Simulation summary

Sc2SeS in R-3m | HISS | atomic volume: 19 Å³ per atom
ordered Mg0.5Zn0.5Se in R-3m | GGA-PBEsol | shear modulus (VRH average): 35.49 GPa | isotropic Young's modulus in the Voigt–Reuss–Hill (VRH) scheme: 91.68 GPa | C11: 124.6 GPa | C12: 51.95 GPa | C13: 43.21 GPa
Sc2HfInC in P4/mmm | vdW-DF-cx | near-Fermi-level density of states (DOS, window half-width ≈ 0.2 eV): 0.406 states/eV per atom | shear modulus (VRH average): 95.55 GPa | isotropic Young's modulus in the Voigt–Reuss–Hill (VRH) scheme: 226.9 GPa | C11: 250.4 GPa | C12: 45.09 GPa | C13: 49.35 GPa
Te4Sb3AsBr4 in Cm | rVV10 | directionally averaged hole effective mass (harmonic mean): 0.769 m_0 | shear modulus (VRH average): 11.10 GPa | isotropic Young's modulus in the Voigt–Reuss–Hill (VRH) scheme: 28.79 GPa | Poisson's ratio (Hill): 0.296
HgSb2F8 in C2/m | GGA-PBEsol | enthalpy of formation: -2.1 eV atom⁻¹
K2MnCl5Br in I4mm | MACE-MPA-0 (machine-learned potential) | enthalpy of formation: -1.5 eV atom⁻¹
MgIn2SnS4 in I-42m | AK13 (remark: doubtful) | mean high-frequency relative permittivity: 6.604 | directionally averaged long-wavelength refractive index: 2.570
Pd3Ge in Pm-3m | PBEsol+DMFT | calculated band gap: 0.0 eV
HfSn2S3Se3 in P3m1 | rVV10 | electron band mass: 0.44 m_0
Zr4Ti4Si3Ge in I4mm | HISS | calculated band gap: 0.0 eV
Mo8Al3B in P422 | BLYP (remark: doubtful: it includes the strain energy of another functional's geometry) | enthalpy of formation: 0.0 eV atom⁻¹
MgZn5O6 in P-3m1, at 3 GPa | HSE | atomic volume: 10 Å³ per atom
Rb2NaInI4 in P2/m, +0.75% (100) biaxial strain | r²SCAN | strain energy per atom: 0.241 meV atom⁻¹ | mean biaxial stress (tension positive): 0.115 GPa
VWB2 in Amm2, at 10 GPa | r2SCAN+rVV10 | atomic volume: 9 Å³ per atom
ScIn2SbTe6 in Pm | rev-vdW-DF2 | calculated band gap: 0.5 eV
AlHf4N4 in I4/m, constrained to the ScHf4N4 lattice | r2SCAN-L | calculated band gap: 0.0 eV